Within r2SCAN+U, NaCu₂UCl₈ [P1̄, triclinic] is found to have an effective electron mass in the b direction of 7.1 m_0.

Within r2SCAN, Ca₂Zn₂As₃ [C2/m, monoclinic] is found to have an effective electron mass in the b direction of 0.22 m_0, an electron effective mass at 15° from the normal to the ab plane of 0.24 m_0 and an effective mass mn* for electrons 15° away from the a axis of 1.2 m_0.

Within r2SCAN+rVV10, Cs2ReBr5F [I4mm] is found to have an ab-plane effective electron mass of 10 m_0.

C₁₈H₁₄N₂O₃ [P1̄, triclinic] was studied in r2SCAN+rVV10, where its conduction-band effective mass at 5° to the b direction equals 5.9 m_0 and its electron effective mass at 17° from the normal to the bc plane equals 20 m_0.